First-principles data

LaCoO3 (lanthanum cobalt oxide) (Pnma) was studied in HISS, where its theoretical direct gap E_g,dir equals 3.626 eV. In the lab, LaCoO3 (perovskite, R-3c) shows a band gap of 0.5 eV (low-spin state, t2g to eg gap).

NaLiZnO2 (sodium lithium zinc oxide) (C2/m) was studied in DFT-PBEsol, where its theoretical direct gap E_g,dir equals 1.752 eV.